crystal  symmetry  method  ionization potential [eV]
(001) CsCuGeS4 surface  P4_2/mnm  r2SCAN  4.68
(110) K2AsSe3 surface  C2/m  r2SCAN+rVV10  4.61